rev-vdW-DF2 predicts that Al-terminated γ-TiAl(110) with subsurface interstitial F (indices of the four-atom cell, the most weakly bound atom of an adsorbed layer of 10.2 F atoms/nm² (7 per cell), with the others left on the surface, most stable site up to 2.15 Å deep) (remark: metastable, as a structure with another adatom moved lies lower) has a lowest of the three vibrational frequencies of F (host atoms fixed) of 215 cm⁻¹, a F local vibrational mode (LVM) frequency, middle of three, host frozen of 255 cm⁻¹ and a frozen-host frequency of the hardest of the three vibrational modes of the fluorine atom of 421 cm⁻¹.

rev-vdW-DF2 gives tetragonal MoSi$_{2}$(110) (Mo/Si-terminated) with F in a subsurface interstitial site (the most weakly bound atom of an adsorbed layer of 9.3 F atoms/nm² (5 per cell), with the others left on the surface, most stable site 2.15 to 4.3 Å deep) (remark: metastable, as a structure with a displaced host atom lies lower) a lowest of the three vibrational frequencies of F (host atoms fixed) of 311 cm⁻¹, a F local vibrational mode (LVM) frequency, middle of three, host frozen of 398 cm⁻¹ and a frozen-host frequency of the hardest of the three vibrational modes of the fluorine atom of 449 cm⁻¹.

rev-vdW-DF2 predicts that the surface-bound F atom on a slab of NiSi(010) with Ni and Si in the top layer (axes b < a < c, the most weakly bound atom of an adsorbed layer of 10.4 F atoms/nm² (6 per cell), with the others left on the surface, most stable site) (remark: metastable, as a structure with a displaced host atom lies lower) has a lowest of the three vibrational frequencies of F (host atoms fixed) of 207 cm⁻¹, a F local vibrational mode (LVM) frequency, middle of three, host frozen of 215 cm⁻¹ and a frozen-host frequency of the hardest of the three vibrational modes of the fluorine atom of 587 cm⁻¹.

r2SCAN gives an extra F atom in amorphous W4N (in one cell, at the most stable site, with nearby atoms W 2.12, W 2.17, W 2.28 Å away) (remark: a learned potential made the glass) a lowest of the three F vibrational frequencies with host atoms fixed of 275 cm⁻¹, a vibrational wavenumber of F in the frozen host (intermediate of three modes) of 355 cm⁻¹ and a F vib. freq. (highest of 3, fixed host) of 406 cm⁻¹.

rev-vdW-DF2 gives F_ad on PtSi(011) (Si termination) (axes b < a < c, 1.3 F atoms/nm², most stable site) a lowest of the three vibrational frequencies of F (host atoms fixed) of 113 cm⁻¹, a F local vibrational mode (LVM) frequency, middle of three, host frozen of 137 cm⁻¹ and a frozen-host frequency of the hardest of the three vibrational modes of the fluorine atom of 634 cm⁻¹.